Hf₂ZrS₆, atomically thin sheet, both in-plane lattice constants changed by +2% by DFT (PBEsol) (remark: doubtful) → mean electron mass 0.49 m_e
In₂ScAlN₄ [Cm], fixed In₂GaAlN₄ cell by DFT (PBE) → theoretical smallest direct gap 1.218 eV